Calculated properties

Compound, Space group, Functional, Remark, Mixing enthalpy with respect to R3m KNbO3 and R3m KTaO3 [meV/atom]
ordered KTa0.5Nb0.5O3, R3m, r²SCAN, doubtful: it includes the strain energy of another functional's geometry, 4.713